First-principles data

r2SCAN with HSE06 band edges predicts that a Pt interstitial in alpha-BeO (growth conditions chosen to minimise the dopant's formation energy, Pt chemical potential 0 eV referenced to the element) (remark: a lower state may be missing; an unsure finite-size correction; not checked against measurements) has a formation energy in the +4 charge state with the Fermi level at the valence band maximum of 1.26 eV, a formation energy in the +3 charge state with the Fermi level at the valence band maximum of 3.27 eV, a formation energy in the +2 charge state with the Fermi level at the valence band maximum of 5.54 eV, a formation energy in the -3 charge state with the Fermi level at the valence band maximum of 34.59 eV and a formation energy in the -4 charge state with the Fermi level at the valence band maximum of 43.39 eV.

rev-vdW-DF2 predicts that the elementary step CH2N* → HCN* + H* at the Si/Ti-terminated (0001) surface of Ti5Si3 (remark: the program warned about an electronic state) has a C–H distance in the transition state, breaking bond of 1.64 angstrom, an imaginary frequency of the transition state (magnitude, rigid slab) of 834 1/cm, a net QTAIM charge on the adsorbate in the transition state of -1.79 e and a ZPE(TS) − ZPE(reactant state) of -0.13 eV.

optB86b-vdW gives a bilayer of α-In2Se3-type In2S3 (fourfold side down) on α-In2Se3-type In2S3 (fourfold side up) sliding from AcBbA BcCaB to AcBbA CaAbC stacking (at +2% biaxial strain, sites lettered from the bottom, anions in capitals) (remark: not checked against measurements; a layer's own planes slip at some shifts, so it may keep its form only by symmetry; this method probably binds layers somewhat too strongly; a change to the β form may be easier than sliding) an E_barrier for interlayer sliding of 23.90 meV per unit cell and an energy barrier per unit area for interlayer sliding of 1.760 meV Å⁻².

r2SCAN gives Fe on Al's site at the As core of the 30° Shockley partial in AlAs [F-43m] (Burgers vector 1/6⟨112⟩, line along ⟨110⟩, glide plane (111), core structure: glide set, with its core atoms paired along the line, one defect per 16.1 Å of line) a nearest-neighbor distance of Fe at the dislocation core, charge state -1 of 2.47 angstrom, a Löwdin atomic charge of Fe at the dislocation core (defect charge state -1) of 0.99 e, a m_Hirshfeld(Fe) at the dislocation core, q = -1 of 3.41 Bohr magnetons, a core-centre distance of the minimum-energy site, charge -1 of 1.8 angstrom and an excess Voronoi cell volume in the defect-free core at its preferred segregation site (charge state -1) of 7.8 %.

r2SCAN molecular dynamics predicts that one impact of a neutral 25 eV He atom on uncovered Mo(110) substrate (normal impact on a slab at 0 K, aimed 0.1 Å away from the topmost Mo, with a top Mo atom 0.10 Å off the incident axis and another Mo, 2.1 Å deep, 1.47 Å off it, signed depth from the topmost host atom, negative outward) (remark: one trajectory, not a mean) has a potential energy gain after 11.8 fs of 0.62 eV, a potential energy gain after 13.8 fs of 0.30 eV, a potential energy gain after 15.9 fs of 0.25 eV, a potential energy gain after 57.6 fs of 2.09 eV and a potential energy gain after 99.6 fs of 2.35 eV.

PBEsol ΔSCF on r2SCAN+rVV10 geometries predicts that an O atom (in ClOV; bonded to V; accepting an H bond from O) of the adsorbed product of the step O-VOCl2* + H → O-VOCl* + HCl (earlier: VOCl3 binds at O-H and loses Cl as HCl) on hydroxylated α-cristobalite SiO2(101) (single silanols, 4.9 OH/nm²) (0.61 nm⁻² coverage) (remark: not checked against measurements; the product may have lower forms) has an O 1s binding energy shift relative to O bonded to V in gas-phase VOCl3 of -1.63 eV.

r2SCAN+rVV10 gives Si0.5Ge0.5(100)-(2×1) with Cl-capped dimers (one Cl per dimer atom) and adsorbed SiH3(NiPr2) (molecular adsorption, coverage 0.82 nm⁻²) (remark: one random arrangement of the alloy; at best metastable, as a reacted form is lower in r2SCAN+rVV10) a shortest adsorbate-surface Si(ads)···Cl(surf) contact (non-bonded) of 3.60 angstrom.

r2SCAN+rVV10 gives the etch step (*Ge)GeCl3 + H(g) → *Ge• + GeHCl3(g) (H• breaking the last Ge-Ge back bond) on H-terminated Ge(111) with one H per top-layer Ge atom (A = 1.25 nm² per surface cell) (remark: its electronic state is in doubt) a ZPE(TS) − ZPE(adsorbed state) of 0.03 eV, a ΔZPE of the transition state relative to the separated reactants of 0.05 eV and a ZPE(separated products) − ZPE(separated reactants) of 0.19 eV.

r2SCAN+rVV10 gives the reaction Si-O + HBr → Si-Br + H-O of one molecule with one Si-O bond in amorphous SiOCN network in which 11% of the atoms are hydrogen (simulation cell Si40O40N18C10H14) (for cleavage of one typical 1.61 Å bond between the Si under attack (bound to 2 O, 1 N, 1 C) and the departing O (bound to 2 Si, bond angle 152°)) (remark: not checked against measurements; the glass is a bond-switching model) a reactant complex energy with respect to the isolated molecule and the empty glass of -0.52 eV.

r2SCAN with half a core hole predicts that an O atom (neighbours Ga at 1.85 Å (which has 4 O), Ga at 1.87 Å (4 O), Ga at 1.97 Å (5 O)) (the lower in binding energy of 2 such) in amorphous Ga-Zn oxide (Ga:Zn = 2:1) (defect-free, quenched sample 3, 1 eV broadening, energy scale calibrated to ZnO's measured peak) (remark: not checked against measurements; a learned potential made the glass) has a σ_peak (O K-edge absorption, 1st of 2 peaks) of 1.32 Mb and a σ_abs at O K-edge peak 2 of 2 of 1.07 Mb.

HISS gives a near-interface V_Si in the HfO2/SiO2/Si(001) gate stack (1.7 Å into the Si from interface 1, upper (001) face of Si against SiO2, site bonded to 4 Si, EF at the Si VBM, vs. Si) (remark: one site in one model; includes a wider rearrangement of the stack; not checked against measurements) a defect formation energy E_f for q = 0 of 3.95 eV and a defect formation energy E_f for q = -1 of 4.78 eV.

HSE06 ΔSCF on r2SCAN geometries predicts that a F–Ca defect pair (F_O–Ca_Y) in bixbyite Y2O3 (charge 0, on the Y site with 6 O at 2.28 Å, atom: O with 3 Y at 2.22 to 2.30 Å and 1 Ca at 2.35 Å, 2.3 Å from the defect) (remark: such values missed their lab check) has a change in oxygen 1s binding energy from its perfect-crystal value of -0.31 eV.

r2SCAN on HSE06 geometries gives a substitutional S impurity at the O site in alpha-Al2O3 (charge +1, spin 1/2, about C2 symmetry, nucleus: Al with 5 O at 1.77 to 2.06 Å and 1 S at 2.13 Å, 2.13 Å from the atom with the most spin, mean of 2 alike) (remark: this charge is never the stable one) a ²⁷Al CQ of -10.0 MHz and a net spin within the atom's Voronoi cell of -0.004 electrons.

LDA predicts that m-phase HfO2 (P21/c) containing calcium at 6.25% and tungsten at 6.25% of all cations (zero pressure, one Hf28Ca2W2O64 SQS) (remark: not checked against measurements) has an energy above the polar orthorhombic phase (Pca2_1) of -38.3 meV per formula unit.

LAK on r2SCAN geometries gives an O atom (bonded to 1 In and 3 Zn; 2.98 Å from the defect) at an O vacancy holding two H (charge 0; as two H on metals; the missing O was bonded to 2 In and 2 Zn; nearest metals In at 2.1 Å, Zn at 2.2 Å, Zn at 2.4 Å, In at 2.8 Å and Zn at 3.0 Å) in a-InZnO (In:Zn = 1:2) (remark: such values missed their lab check; a learned potential made the glass; includes a lasting rearrangement of the glass) an oxygen-17 quadrupolar coupling C_Q of -2.25 MHz.

PBE0-D4//rev-vdW-DF2 gives solid Fe(C8H9O2)2 (C8H9O2 has SMILES CCOC([O-])=C1C=CC=C1) (crystalline molecular solid, P21/c symmetry, primitive-cell Z = 4) (remark: the same calculation in rev-vdW-DF2 missed its lab check on differences between like compounds) a magnitude of the static lattice energy (vibrations neglected) of 108.0 kJ mol⁻¹, a ΔH_sub(298 K) estimated as ΔE_static − 2RT of 103.0 kJ mol⁻¹ and a D4 term of the sublimation energy excluding zero-point and thermal effects of 115.6 kJ mol⁻¹.

r2SCAN gives Sb substituted at the W position in non-crystalline Ni55W45 (averaged over sites) (remark: a learned potential made the glass) a Bader effective charge of Sb, positive for electron loss of -0.11 e, an atomic volume of Sb from Bader analysis of 18.0 Å3, a μ(Sb) of 0 Bohr magnetons and a distance from Sb to its nearest neighbor of 2.49 angstrom.

r2SCAN gives a Zn atom (neighbours O at 1.87, 1.87 and 1.99 Å; nearest metal Zn at 2.86 Å; 2.24 Å from the defect) at an O vacancy (charge +2; the missing O was bonded to 1 In, 2 Ga and 1 Zn; nearest metals In at 1.9 Å, Ga at 2.2 Å, Zn at 2.2 Å, Ga at 2.3 Å and Zn at 2.9 Å) in amorphous multicomponent oxide with In, Ga and Zn cations in a mole ratio of 2:1:1 (remark: not checked against measurements; a learned potential made the glass; without the cell's charged background, about 0.2 eV higher per unit of positive charge; with the core hole its sign may differ) a Zn 1s BE shift (initial state only) vs. mean Zn BE of the defect-free film of 1.33 eV and an initial-state zinc 1s core-electron binding energy minus that of the same atom without the defect of 1.01 eV.

LAK on r2SCAN geometries gives a Zn atom (neighbours O at 1.95, 2.02 and 2.15 Å; H at 1.63 Å; nearest metal Zn at 3.09 Å; 1.63 Å from the defect) at two interstitial H from a split H2 (charge 0; as one H on metal and a hydroxyl; the metals nearest to either H are Zn at 1.6 Å, Zn at 1.7 Å, Zn at 2.5 Å, Zn at 2.5 Å and In at 2.7 Å) in amorphous In-Zn oxide (In:Zn = 1:3) (remark: such values missed their lab check; a learned potential made the glass; includes a lasting rearrangement of the glass) a C_Q (e²qQ/h) of ⁶⁷Zn of 34.9 MHz and an electric field gradient asymmetry parameter of 0.38.

r2SCAN with HSE06 band edges predicts that a substitutional Pd impurity at the Si site in zircon (ZrSiO4) (remark: less sure for a partly filled d or f shell; the host's gap may be too narrow) has a (2-/3-) defect level above the top of the valence band of 4.87 eV and a (2-/3-) defect level below the bottom of the conduction band of 1.58 eV.

DD-RSH-CAM gives Pb on Al's site in GaAlSb2 [P-4m2] (an ordered alloy) (remark: this method missed its lab check on levels) a photoluminescence linewidth at room temperature for recombination of a valence-band hole with the defect in charge state 0 of 0.19 eV.

r2SCAN predicts that Cl at a vacancy of Si near Si on Pd's site in PdSi [Pnma, no. 62] (remark: not checked against measurements) has a formation energy relative to that of off-center Cl on Pd's site of -0.60 eV.

HSE06 gives an Y–B defect pair (Y_Hf–B_Si) in hafnon (HfSiO4) (charge -1, spin 1/2, about Cs symmetry, nucleus: O with 1 B at 1.49 Å and 2 Hf at 2.21 to 2.45 Å, 2.04 Å from the atom with the most spin) (remark: the sign means little, as η is near 1) a quadrupolar coupling constant χ of oxygen-17 of 9.06 MHz and an asymmetry parameter η of 0.93.

r2SCAN-D4/SMD//B3LYP-D4 with no outer waters predicts that the aqueous conversion of [VO(C2O4)(H2O)3] (distorted octahedral, doublet, ligand bound by 2 carboxyl O) to [VO(C2O4)(H2O)2] (square pyramidal, doublet, ligand bound by 2 carboxyl O) (balanced by liquid water; ligand, in any protonation state: oxalate) (remark: not checked against measurements) has a standard Gibbs free energy change at 25 °C of 2.9 kJ mol⁻¹.